Simulation summary

HSE06 hybrid DFT run on rutile germanium oxide in P4₂/mnm, tetragonal, Si-vacancy pair (Si_Ge–V_O), q = +1, S = 1/2, approximately C_2v symmetry (remark: this charge is never the stable one) finished: total germanium spin population = 0.53 electrons, total oxygen spin population = 0.45 electrons, total silicon spin population = 0.03 electrons